Simulation summary

r2SCAN predicts that Ag3Zn2F7 in I4/mmm (at 16 GPa) has a volume strain εV of -12.50 %. HSE06 gives BaAlBO₃F₂ in P6₃/m, no. 176 (at 8 GPa) a volume strain εV of -8.691 %. r2SCAN predicts that Ag₃Cu₂NiIn₂ in R3m, no. 160 (at 20 GPa) has a volume strain εV of -11.81 %. r2SCAN predicts that NbSi₂C₃ in P3m1, no. 156 (at 6 GPa) has a volume strain εV of -2.694 %. r2SCAN predicts that Zr₈Cu₂AsP in P4/m, no. 83 (at 10 GPa) has a volume strain εV of -6.821 %. r2SCAN+D3(BJ) predicts that TaW₂S₂Se₄ in P3m1, no. 156 (at 1 GPa) has a volume strain εV of -2.181 %. r2SCAN+D3(BJ) predicts that C₂₈H₂₄N₂O₄S₄ in P1̄, no. 2 (at 1.5 GPa) (remark: doubtful: two programs disagree under rVV10) has a volume strain εV of -8.106 %. PBEsol predicts that Bi₆O₈S in R3̄, no. 148 (at 7.5 GPa) has a volume strain εV of -10.88 %. HSE06+D3 gives Ga₃AlTeSe₃ in P3m1, no. 156 (at 4 GPa) a volume strain εV of -10.89 %. r2SCAN predicts that Ba₂CuO₂F₂ in I4/mmm, no. 139 (at 8 GPa) has a volume strain εV of -7.303 %. r2SCAN gives Ti2TaCu6 in P6/mmm (at 1.5 GPa) a volume strain εV of -0.901 %. r2SCAN+rVV10 gives Ge₈SiC₇ in P3m1, no. 156 (at 2 GPa) a volume strain εV of -3.041 %. HSE06 predicts that Pb₂Mg₂SSe₃ in P4mm, no. 99 (at 1.5 GPa) has a volume strain εV of -2.826 %. r2SCAN+D3(BJ) gives Ga2Al2Se3S in P3m1 (at 4 GPa) a volume strain εV of -8.921 %. HSE06 gives SnSe in I4/m, no. 87 (at 1 GPa) a volume strain εV of -6.991 %. r2SCAN gives CuPt-ordered InAs₀.₅Sb₀.₅ (at 4 GPa) a volume strain εV of -6.688 %. HSE06+D3 gives C₃H₁₂GaN in R3m, no. 160 (at 2 GPa) a volume strain εV of -13.08 %. HSE06+D3 predicts that CSe2 in P42/mnm (at 3 GPa) has a volume strain εV of -30.60 %. PBEsol predicts that Mn₅Ir₄ in I4/mmm, no. 139 (at 12 GPa) (remark: not the ground state) has a volume strain εV of -7.851 %. HSE06 gives Ba₃ZnP₂O in P4/mmm, no. 123 (at 4.5 GPa) a volume strain εV of -9.505 %. r2SCAN predicts that Hf3ZrO8 in R-3m (at 15 GPa) has a volume strain εV of -4.833 %. r2SCAN predicts that Mg₂ScPd₉ in R3̄m, no. 166 (at 4 GPa) has a volume strain εV of -2.615 %. r2SCAN predicts that Ti₄RuFe₃ in I4/mmm, no. 139 (at 6 GPa) has a volume strain εV of -2.672 %. PBEsol predicts that Mn₂Fe₃Co₅ in P4/mmm, no. 123 (at 3 GPa) has a volume strain εV of -1.369 %. r2SCAN gives La₄BiS₇ in P4̄m2, no. 115 (at 1 GPa) a volume strain εV of -1.367 %. r2SCAN+rVV10 gives CrF₆ in R3̄, no. 148 (at 2 GPa) a volume strain εV of -6.692 %. r2SCAN predicts that Hf3IrAu2Al3 in P-62m (at 4 GPa) has a volume strain εV of -2.293 %. HSE06+D3 predicts that PICl6 in P-421m (at 4 GPa) has a volume strain εV of -22.97 %. r2SCAN gives Cu₂ZnGeTe₄ in I4̄, no. 82 (at 1.5 GPa) a volume strain εV of -2.553 %. PBEsol predicts that VZnGa in P6₃/mmc, no. 194 (at 3 GPa) has a volume strain εV of -2.060 %. HSE06+D3 gives CS₁₄ in R3̄m, no. 166 (at 0.5 GPa) a volume strain εV of -6.775 %. r2SCAN gives Hf2NiCu3AlGa in P3m1 (at 5 GPa) a volume strain εV of -3.009 %.